Ba₂CoNiGa₄ (P1̄, #2) | r2SCAN | volume: 21.8 Å³ per atom
Mg₂Cr₂O₇ (C2/m, #12) | PET-OMat-S (machine-learned potential) | volume: 12.2 Å³ per atom